DFT-PBEsol predicts that the (11-20) surface of AgCu3Al2 (P3m1) (8.2 Å film) has a work function of 4.5 eV.
DFT-PBEsol gives In substituting for Fe in FeGe2 (I4/mcm) (1 in 8) a substitutional energy of 2.5 eV.
r²SCAN+rVV10 gives the (100) facet of tetragonal Ta4Cr (I4/m) (10.8 Å thick film) a surface energy γ of 3.4 J/m².
TM predicts that the (110) facet of orthorhombic SrAg2GeS4 (Pmn21) (10.6 Å thick film) has an IP of 5.0 eV.
DFT-r2SCAN predicts that the Se_{S} defect in triclinic Y2CuS2Te2O14 (P-1) (sublattice concentration 1/6) (remark: doubtful: two programs disagree under PBEsol) has a total spin magnetic moment of the cell of 3 Bohr magnetons.
DFT-HSE06 predicts that orthorhombic La3Ir3Ga2 (Cmcm) has a DOS near E_F (about ±0.4 eV) of 0.489 states/eV per atom.
PET-OMat-S (machine-learned potential) predicts that the Fe_{Mo} defect in tetragonal MoCo2Ni (I-4m2) (sublattice concentration 1/9) has a substitutional energy of 0.3 eV.
HSE06+D3(BJ) predicts that the I_{Se} defect (site 2 of 4) in trigonal ordered In0.625Ga0.375Te0.5Se0.5 (P3m1) (sublattice concentration 1/12) (remark: doubtful: it includes the strain energy of another functional's geometry) has a substitutional energy of 0.9 eV.